crystal  system  functional  remark  result
isolated neutral P–Ba diatomic system  energies in the center-of-mass system, collision at zero impact parameter, lowest state found  scalar-relativistic PBE0  not checked against measurements  minimum internuclear distance at a collision energy of 1 eV 1.977 Å; minimum internuclear distance at a collision energy of 3 eV 1.872 Å; minimum internuclear distance at a collision energy of 10 eV 1.669 Å; minimum internuclear distance at a collision energy of 30 eV 1.427 Å; minimum internuclear distance at a collision energy of 100 eV 1.128 Å; minimum internuclear distance at a collision energy of 300 eV 0.831 Å
isolated neutral Si–Sc diatomic system  energies in the center-of-mass system, collision at zero impact parameter, lowest state found  scalar-relativistic LDA  not checked against measurements  minimum internuclear distance at a collision energy of 1000 eV 0.4338 Å; minimum internuclear distance at a collision energy of 3000 eV 0.278 Å
an isolated pair of neutral Be and Ne atoms  lowest electronic state found, head-on collision, by centre-of-mass energy  scalar-relativistic MP2  not checked against measurements  minimum internuclear distance at a collision energy of 1 eV 1.795 Å; minimum internuclear distance at a collision energy of 3 eV 1.278 Å; minimum internuclear distance at a collision energy of 10 eV 0.985 Å; minimum internuclear distance at a collision energy of 30 eV 0.777 Å; minimum internuclear distance at a collision energy of 100 eV 0.566 Å; minimum internuclear distance at a collision energy of 300 eV 0.3635 Å
isolated neutral Sr–Ta diatomic system  energies in the center-of-mass system, collision at zero impact parameter, lowest state found  scalar-relativistic MP2  not checked against measurements; lacks spin-orbit coupling, which matters here; less sure, as one determinant describes the pair poorly  minimum internuclear distance at a collision energy of 1 eV 2.297 Å
isolated neutral Sr–Rh diatomic system  energies in the center-of-mass system, collision at zero impact parameter, lowest state found  scalar-relativistic PBE0  not checked against measurements  minimum internuclear distance at a collision energy of 1 eV 1.783 Å; minimum internuclear distance at a collision energy of 3 eV 1.702 Å; minimum internuclear distance at a collision energy of 10 eV 1.554 Å; minimum internuclear distance at a collision energy of 30 eV 1.365 Å; minimum internuclear distance at a collision energy of 100 eV 1.126 Å; minimum internuclear distance at a collision energy of 300 eV 0.906 Å
isolated neutral S–Ni diatomic system  energies in the center-of-mass system, collision at zero impact parameter, lowest state found  scalar-relativistic r2SCAN  not checked against measurements  minimum internuclear distance at a collision energy of 1 eV 1.482 Å; minimum internuclear distance at a collision energy of 3 eV 1.426 Å; minimum internuclear distance at a collision energy of 10 eV 1.297 Å; minimum internuclear distance at a collision energy of 30 eV 1.112 Å; minimum internuclear distance at a collision energy of 100 eV 0.877 Å; minimum internuclear distance at a collision energy of 300 eV 0.684 Å
isolated neutral Mn–Sr diatomic system  energies in the center-of-mass system, collision at zero impact parameter, lowest state found  scalar-relativistic MP2  not checked against measurements; less sure, as one determinant describes the pair poorly  minimum internuclear distance at a collision energy of 3 eV 2.327 Å
isolated neutral F–Cu diatomic system  energies in the center-of-mass system, collision at zero impact parameter, lowest state found  scalar-relativistic ωB97M-V  not checked against measurements  minimum internuclear distance at a collision energy of 1000 eV 0.3986 Å; minimum internuclear distance at a collision energy of 3000 eV 0.2562 Å